Crystal & Theory & Remark & Result \\
\hline
SiO_ads → O_ads + Si_ads on the (10-11) surface of ruthenium & optB88-vdW//rev-vdW-DF2 & the same calculation in rev-vdW-DF2 missed its lab check & barrier height from the adsorbed reactant to the transition state 0.47 eV; E_TS relative to the gas-phase reactant -2.88 eV \\
the reaction Al(C2H5)F* → AlF* + C2H5* on Al/Ir-terminated IrAl(110) & RPBE//rev-vdW-DF2 & - & barrier height from the adsorbed reactant to the transition state 0.97 eV \\
WOI2(ads) → WI2(ads) + O(ads) on Si-terminated tetragonal WSi2(112) & rev-vdW-DF2 & this method missed its lab check; the surface itself rearranges; the saddle has no imaginary mode on a rigid slab; the barrier may be too low, as DFT didn't follow the whole path & barrier height from the adsorbed reactant to the transition state 0.56 eV \\
the reaction SiCl3F* → SiCl3* + F* on Co/Si-terminated CoSi(100) & optB88-vdW//rev-vdW-DF2 & the same calculation in rev-vdW-DF2 missed its lab check; DFT didn't follow the whole path & barrier height from the adsorbed reactant to the transition state 0.41 eV; E_TS relative to the gas-phase reactant -0.27 eV \\